First-principles data

Hf(Y)-F(O) in bixbyite yttrium oxide (minimum-energy configuration at every charge state) was studied in DD-r2SCAN (remark: the supercell may bias an open shell's anisotropy; not checked against measurements), where its slope of the formation energy with tensile biaxial strain in the (001) plane (charge -1, Fermi level at the valence band top, minimum over orientations) equals -53 meV/%, its slope of the formation energy with tensile biaxial strain in the (001) plane (charge -1, Fermi level at the valence band top, maximum over orientations) equals -11 meV/%, its slope of the formation energy with tensile strain under uniaxial stress along [110] (charge -1, Fermi level at the valence band top, minimum over orientations) equals -46 meV/% and its slope of the formation energy with tensile strain under uniaxial stress along [110] (charge -1, Fermi level at the valence band top, maximum over orientations) equals 31 meV/%.
Hᵢ-Nb(Hf) in monoclinic hafnium oxide (minimum-energy configuration at every charge state) was studied in r²SCAN (remark: the supercell may bias an open shell's anisotropy; not checked against measurements), where its slope of the formation energy with tensile biaxial strain in the (001) plane (charge -1, Fermi level at the valence band top) equals -98 meV/% and its slope of the formation energy with tensile strain under uniaxial stress along [100] (charge -1, Fermi level at the valence band top) equals -69 meV/%.
Sr(La) in rhombohedral perovskite lanthanum aluminate (minimum-energy configuration at every charge state) was studied in HSEsol (remark: rough, as the host's stress is far from linear; the supercell may bias an open shell's anisotropy; not checked against measurements), where its slope of the formation energy with tensile biaxial strain in the (001) plane (charge +1, Fermi level at the valence band top) equals -38 meV/%, its slope of the formation energy with tensile strain under uniaxial stress along [100] (charge +1, Fermi level at the valence band top, minimum over orientations) equals -32 meV/% and its slope of the formation energy with tensile strain under uniaxial stress along [100] (charge +1, Fermi level at the valence band top, maximum over orientations) equals 23 meV/%.
Sr(Hf)-N(O) in HZO (HfZrO₄) in No. 7 (ordered alloy, ground-state structure in each charge state) was studied in r²SCAN (remark: the supercell may bias an open shell's anisotropy; not checked against measurements), where its slope of the formation energy with tensile biaxial strain in the (001) plane (charge +2, Fermi level at the valence band top) equals -270 meV/% and its slope of the formation energy with tensile strain under uniaxial stress along [100] (charge +2, Fermi level at the valence band top) equals -174 meV/%.
Hg(Sn) in rutile tin dioxide in No. 136 (minimum-energy configuration at every charge state) was studied in HSE06 (remark: the supercell may bias an open shell's anisotropy; not checked against measurements), where its slope of the formation energy with tensile biaxial strain in the (001) plane (charge -1, Fermi level at the valence band top) equals -71 meV/% and its slope of the formation energy with tensile strain under uniaxial stress along [100] (charge -1, Fermi level at the valence band top) equals -15 meV/%.
Within r²SCAN, Tc on Ge's site in rutile GeO2 in P42/mnm (in its lowest form at each charge) (remark: the supercell may bias an open shell's anisotropy; not checked against measurements) is found to have a slope of the formation energy with tensile biaxial strain in the (001) plane (charge +1, Fermi level at the valence band top) of -56 meV/% and a slope of the formation energy with tensile strain under uniaxial stress along [100] (charge +1, Fermi level at the valence band top) of -15 meV/%.
Fe on Ga's site next to interstitial H in beta-Ga2O3 in C2/m (in its lowest form at each charge) was studied in r²SCAN (remark: the supercell may bias an open shell's anisotropy; not checked against measurements), where its slope of the formation energy with tensile biaxial strain in the (001) plane (charge 0) equals -128 meV/% and its slope of the formation energy with tensile strain under uniaxial stress along [100] (charge 0) equals -41 meV/%.
Within r²SCAN, C(O)-Al(Zr) in monoclinic zirconia (minimum-energy configuration at every charge state) (remark: the supercell may bias an open shell's anisotropy; not checked against measurements) is found to have a slope of the formation energy with tensile biaxial strain in the (001) plane (charge +2, Fermi level at the valence band top) of -71 meV/% and a slope of the formation energy with tensile strain under uniaxial stress along [100] (charge +2, Fermi level at the valence band top) of -33 meV/%.
Within r²SCAN, O on F's site next to Y on Ca's site in CaF2 in Fm-3m (in its lowest form at each charge) (remark: the supercell may bias an open shell's anisotropy; not checked against measurements) is found to have a slope of the formation energy with tensile biaxial strain in the (001) plane (charge +1, Fermi level at the valence band top, minimum over orientations) of -61 meV/%, a slope of the formation energy with tensile biaxial strain in the (001) plane (charge +1, Fermi level at the valence band top, maximum over orientations) of 1 meV/%, a slope of the formation energy with tensile strain under uniaxial stress along [110] (charge +1, Fermi level at the valence band top, minimum over orientations) of -20 meV/% and a slope of the formation energy with tensile strain under uniaxial stress along [110] (charge +1, Fermi level at the valence band top, maximum over orientations) of 0 meV/%.
N(O)-Mg(Sc) in cubic scandium oxide (minimum-energy configuration at every charge state) was studied in HSE06 (remark: the supercell may bias an open shell's anisotropy; not checked against measurements), where its slope of the formation energy with tensile biaxial strain in the (001) plane (charge +2, Fermi level at the valence band top, minimum over orientations) equals -104 meV/%, its slope of the formation energy with tensile biaxial strain in the (001) plane (charge +2, Fermi level at the valence band top, maximum over orientations) equals -4 meV/%, its slope of the formation energy with tensile strain under uniaxial stress along [110] (charge +2, Fermi level at the valence band top, minimum over orientations) equals -48 meV/% and its slope of the formation energy with tensile strain under uniaxial stress along [110] (charge +2, Fermi level at the valence band top, maximum over orientations) equals 40 meV/%.